Computed values

Task: estimate the r2SCAN+rVV10//rev-vdW-DF2 result for the reaction Rh(acac)(cod)* → Rh(cyclo[CH2CH2CHCHCH2CHCHCH])(acac)* + H* on Rh(111) (acac: acetylacetonate, cod: 1,5-cyclooctadiene) (remark: this method puts whole depositions too far uphill; the slab's lower magnetic state isn't used).
Answer: reaction energy at infinite separation of the adsorbed species -0.43 eV

Q: What does optB88-vdW//r2SCAN+rVV10 give for the reaction [C4H9O3P]H* + Hf(NMe2)4 → [C4H9O3P]Hf(NMe2)3* + HNMe2 (Hf(NMe2)4 = tetrakis(dimethylamido)hafnium) at a full inhibitor layer of butylphosphonic acid (bound by BuPO3H2 + OH* → PC4H10O3* + H2O; 0.7 per nm²) on model SiOCH: methylated a-SiO2, 2.8 Si-CH3 nm⁻², 1.4 OH nm⁻² (slab cell with a surface area of 1.45 nm²) (remark: not checked against measurements; one patch of a glass that a learned potential made; the slab may have a lower form)?
A: The final-state energy with products adsorbed, relative to reactants at infinite separation is -2.72 eV and the E(separated products) − E(separated reactants) is -1.86 eV.

Q: What does rev-vdW-DF2//r2SCAN+rVV10 give for the reaction [C2H3O2]* + MoO2Cl2 → Cl* + [C2H3O2]MoO2Cl* at a full inhibitor layer of acetic acid (bound by AcOH → C2H3O2* + ½ H2; 7.4 per nm²) on bare W(110) slab (slab cell with a surface area of 1.48 nm²) (remark: not checked against measurements)?
A: The final-state energy with products adsorbed, relative to reactants at infinite separation is 0.76 eV.

Q: What does RPBE//rev-vdW-DF2 give for *Ta(CH3)2Cl → *Ta(CH3)2 + *Cl on TaSi2(10-12) (Si-terminated) (remark: this method puts whole depositions too far uphill; the surface itself rearranges)?
A: The reaction energy at infinite separation of the adsorbed species is 0.13 eV.